Calculated properties

r2SCAN+U shifted to the HSE06 gap gives Na3TbMo2O6 (C2/m) a long-wavelength limit of the optical refractive index n_∞ of 2.03, a high-frequency dielectric constant of 4.11, an index of refraction at 589 nm of 2.09, a zero-frequency electronic birefringence Δn(0) of 0.155, an optical anisotropy Δn (589 nm) of 0.184 and a V_d of 22.
r2SCAN shifted to the HSE06 gap predicts that K3VO4 (I-42m) has a long-wavelength limit of the optical refractive index n_∞ of 1.66, a high-frequency dielectric constant of 2.76, an index of refraction at 589 nm of 1.69, a zero-frequency electronic birefringence Δn(0) of 0.003, an optical anisotropy Δn (589 nm) of 0.004 and a V_d of 30.
r2SCAN+U shifted to the HSE06 gap gives MnTiO4 (Cccm) a long-wavelength limit of the optical refractive index n_∞ of 2.37, a high-frequency dielectric constant of 5.63, an index of refraction at 589 nm of 2.49, a zero-frequency electronic birefringence Δn(0) of 0.167, an optical anisotropy Δn (589 nm) of 0.186 and a V_d of 15.
r2SCAN+rVV10 shifted to the HSE06 gap gives C18H42N4O4 (P-1) a long-wavelength limit of the optical refractive index n_∞ of 1.59, a high-frequency dielectric constant of 2.53, an index of refraction at 589 nm of 1.60, a zero-frequency electronic birefringence Δn(0) of 0.058, an optical anisotropy Δn (589 nm) of 0.061 and a V_d of 65.
r2SCAN+rVV10 shifted to the HSE06 gap gives CdMnIn4Se8 (P-4) a long-wavelength limit of the optical refractive index n_∞ of 2.57, a high-frequency dielectric constant of 6.59, an index of refraction at 589 nm of 2.92, a zero-frequency electronic birefringence Δn(0) of 0.023, an optical anisotropy Δn (589 nm) of 0.053 and an optical absorption edge at 1 μm⁻¹ (direct transitions only) of 2.02 eV.
r2SCAN+U shifted to the HSE06 gap predicts that MnP3O9 (Cc) has a long-wavelength limit of the optical refractive index n_∞ of 1.60, a high-frequency dielectric constant of 2.56, an index of refraction at 589 nm of 1.63, a zero-frequency electronic birefringence Δn(0) of 0.088, an optical anisotropy Δn (589 nm) of 0.108 and a V_d of 30.
r2SCAN+U shifted to the HSE06 gap predicts that Li3Fe(BO3)2 (P-1) has a long-wavelength limit of the optical refractive index n_∞ of 1.70, a high-frequency dielectric constant of 2.90, an index of refraction at 589 nm of 1.73, a zero-frequency electronic birefringence Δn(0) of 0.129, an optical anisotropy Δn (589 nm) of 0.146 and a V_d of 29.
r2SCAN+rVV10 shifted to the HSE06 gap gives Ba6As2PN (P21/c) a long-wavelength limit of the optical refractive index n_∞ of 2.76, a high-frequency dielectric constant of 7.64, an index of refraction at 589 nm of 3.55, a zero-frequency electronic birefringence Δn(0) of 0.095, an optical anisotropy Δn (589 nm) of 0.240 and an optical absorption edge at 1 μm⁻¹ (direct transitions only) of 1.79 eV.
r2SCAN shifted to the HSE06 gap predicts that HfTiNi2Sn2 (Pm) has a long-wavelength limit of the optical refractive index n_∞ of 4.55, a high-frequency dielectric constant of 20.7, an index of refraction at 589 nm of 4.50, a zero-frequency electronic birefringence Δn(0) of 0.013, an optical anisotropy Δn (589 nm) of 0.089 and an optical absorption edge at 1 μm⁻¹ (direct transitions only) of 1.33 eV.
r2SCAN shifted to the HSE06 gap + spin-orbit coupling gives SrYNpO6 (P-31c) a long-wavelength limit of the optical refractive index n_∞ of 1.98, a high-frequency dielectric constant of 3.91, an index of refraction at 589 nm of 2.05, a zero-frequency electronic birefringence Δn(0) of 0.146, an optical anisotropy Δn (589 nm) of 0.162 and a V_d of 17.
r2SCAN+rVV10 shifted to the HSE06 gap gives Rb3Ge2Br7 (P21/c) a long-wavelength limit of the optical refractive index n_∞ of 1.95, a high-frequency dielectric constant of 3.81, an index of refraction at 589 nm of 2.03, a zero-frequency electronic birefringence Δn(0) of 0.061, an optical anisotropy Δn (589 nm) of 0.087 and a V_d of 16.
r2SCAN+U+rVV10 shifted to the HSE06 gap gives (NH4)2V(NH3)Cl5 (Pnma) a long-wavelength limit of the optical refractive index n_∞ of 1.72, a high-frequency dielectric constant of 2.97, an index of refraction at 589 nm of 1.75, a zero-frequency electronic birefringence Δn(0) of 0.047, an optical anisotropy Δn (589 nm) of 0.059 and a V_d of 32.
r2SCAN shifted to the HSE06 gap predicts that CuAuGa2O4 (P-6m2) has a long-wavelength limit of the optical refractive index n_∞ of 2.37, a high-frequency dielectric constant of 5.63, an index of refraction at 589 nm of 2.51, a zero-frequency electronic birefringence Δn(0) of 0.318, an optical anisotropy Δn (589 nm) of 0.432 and an optical absorption edge at 1 μm⁻¹ (direct transitions only) of 3.43 eV.
r2SCAN+rVV10 shifted to the HSE06 gap predicts that KTlNpCl6 (P-31c) has a long-wavelength limit of the optical refractive index n_∞ of 1.74, a high-frequency dielectric constant of 3.04, an index of refraction at 589 nm of 1.78, a zero-frequency electronic birefringence Δn(0) of 0.028, an optical anisotropy Δn (589 nm) of 0.030 and a V_d of 25.
r2SCAN shifted to the HSE06 gap predicts that Na2Ca3HfO6 (C2/m) has a long-wavelength limit of the optical refractive index n_∞ of 1.82, a high-frequency dielectric constant of 3.33, an index of refraction at 589 nm of 1.85, a zero-frequency electronic birefringence Δn(0) of 0.027, an optical anisotropy Δn (589 nm) of 0.030 and a V_d of 43.
r2SCAN+U shifted to the HSE06 gap gives Fe2Ti3P6O24Te (P1) a long-wavelength limit of the optical refractive index n_∞ of 1.86, a high-frequency dielectric constant of 3.45, an index of refraction at 589 nm of 1.77, a zero-frequency electronic birefringence Δn(0) of 0.104, an optical anisotropy Δn (589 nm) of 0.241 and an optical absorption edge at 1 μm⁻¹ (direct transitions only) of 1.68 eV.